Calculated properties

- aqueous cleavage of the Si-B bond of Si(OH)3-BH3⁻ (a cluster model of boron-doped silicon) by OH⁻, 3 further explicit waters, etchant at 1 mol/L, dissociative path: ωB97M-V/C-PCM//B3LYP-D4 (remark: this method missed its lab check; continuum solvation is poor at so high a charge) complexation free energy at 25 °C (reactant complex minus separated reactants) 16.5 kJ/mol, Gibbs energy of the first transition state relative to the separated reactants (Si-B breaks and 2 H transfers, 25 °C) 138.4 kJ/mol, ΔG(intermediate) vs. separated reactants (bond broken, site left vacant, 25 °C) 32.5 kJ/mol, G(TS2) − ΣG(isolated reactants) for the Si–O bond-forming step at 25 °C 61.9 kJ/mol, Gibbs free energy of the product complex relative to the separated reactants at 25 °C -105.4 kJ/mol
- tungsten trioxide (space group No. 14), Al incorporated on the W sublattice (AlW): DFT (r2SCAN) no. of unpaired e⁻ (charge +2) 1, no. of unpaired e⁻ (charge +1) 0.0, no. of unpaired e⁻ (charge 0) 1, no. of unpaired e⁻ (charge -1) 0.0, no. of unpaired e⁻ (charge -3) 0.0